r2SCAN+rVV10 predicts that H2 adsorbed on Cu2O(100) with 5.6 bridging OH per nm² (a model of copper's native oxide), carrying the product of O-H* + WCl5 → O-WCl4* + HCl (1.43 nm² cell) has a nearest-neighbor distance from the molecule's H to surface W of 2.25 Å and a Bader charge of the adsorbate of 0.02 e.

r2SCAN+rVV10 gives H2 adsorbed on a full inhibitor layer of pyrrole (bound by pyrrole → C4H4N* + ½ H2; 4.7 per nm²) on bare W(110) slab (1.48 nm² cell) a nearest-neighbor distance from the molecule's H to surface W of 1.84 Å, a maximum H–H bond elongation in the adsorbed molecule relative to the free molecule of 18 % and a Bader charge of the adsorbate of -0.13 e.